First-principles data

According to r2SCAN+rVV10, NdSe6Tl3Y2 (C2/m) has a hole effective mass perpendicular to the ab plane of 0.17 m₀, an a-axis hole effective mass of 0.42 m₀ and an effective hole mass parallel to b of 0.42 m₀. According to r2SCAN meta-GGA, CeK3Np2O9 (Cm) has an effective hole mass along a direction tilted 21° from the c axis of 19 m₀, an effective hole mass parallel to b of 26 m₀ and a hole eff. mass (14° from [101]) of 30 m₀. According to r2SCAN+rVV10, K3LaTe6Y2 (C2/m) has an a-axis hole effective mass of 0.45 m₀, an effective hole mass parallel to b of 0.46 m₀ and a hole effective mass perpendicular to the ab plane of 2.3 m₀. At the r2SCAN meta-GGA level, Cu2Na3P2Rb (Pm) shows an effective hole mass parallel to b of 0.55 m₀, a hole effective mass perpendicular to the ab plane of 2.2 m₀ and an a-axis hole effective mass of 5.3 m₀. At the r2SCAN meta-GGA level, raspite (PbWO4) (P21/c) shows a hole effective mass at 22 degrees from the direction perpendicular to the bc plane of 0.47 m₀, a hole eff. mass (3° from [10−1]) of 1.3 m₀ and an effective hole mass parallel to b of 2.7 m₀. According to r2SCAN+rVV10, LaInTe2 (R3m) has a m_h* (ab plane) of 0.28 m₀ and a hole effective mass along the c axis of 0.24 m₀. At the r2SCAN+rVV10 level, C5H11GdO8 (P2_1/m) shows an effective hole mass parallel to b of 4.0 m₀ and a hole effective mass at 6 degrees from the direction perpendicular to the bc plane of 32 m₀. At the r2SCAN+rVV10 level, Br4GeKRb (I4mm) shows a m_h* (ab plane) of 0.097 m₀.